Computed values

According to HSE, an yttrium–magnesium defect pair (Y_Al–Mg_Al) in alpha-alumina in R-3c (lowest formation energy configuration for each q) (remark: the supercell may bias an open shell's anisotropy; not checked against measurements) has a slope of the formation energy with tensile biaxial strain in the (001) plane (charge +1, Fermi level at the valence band top) of -500 meV/%, a slope of the formation energy with tensile strain under uniaxial stress along [100] (charge +1, Fermi level at the valence band top, minimum over orientations) of -217 meV/% and a slope of the formation energy with tensile strain under uniaxial stress along [100] (charge +1, Fermi level at the valence band top, maximum over orientations) of -142 meV/%. According to r²SCAN, Sn on Hf's site next to W on Hf's site in monoclinic HfO2 in P21/c (in its lowest form at each charge) (remark: the supercell may bias an open shell's anisotropy; not checked against measurements) has a slope of the formation energy with tensile biaxial strain in the (001) plane (charge +1, Fermi level at the valence band top) of 145 meV/% and a slope of the formation energy with tensile strain under uniaxial stress along [100] (charge +1, Fermi level at the valence band top) of 54 meV/%. According to HSE, a sulfur–boron defect pair (S_O–B_Si) in α-quartz silica in P3221 (lowest formation energy configuration for each q) (remark: the supercell may bias an open shell's anisotropy; not checked against measurements) has a slope of the formation energy with tensile biaxial strain in the (001) plane (charge 0) of -64 meV/%, a slope of the formation energy with tensile strain under uniaxial stress along [100] (charge 0, minimum over orientations) of -81 meV/% and a slope of the formation energy with tensile strain under uniaxial stress along [100] (charge 0, maximum over orientations) of 8 meV/%. At the HSE level, a zirconium–calcium defect pair (Zr_Ga–Ca_Ga) in β-gallium oxide (lowest formation energy configuration for each q) (remark: the supercell may bias an open shell's anisotropy; not checked against measurements) shows a slope of the formation energy with tensile biaxial strain in the (001) plane (charge +1, Fermi level at the valence band top) of -356 meV/% and a slope of the formation energy with tensile strain under uniaxial stress along [100] (charge +1, Fermi level at the valence band top) of -77 meV/%.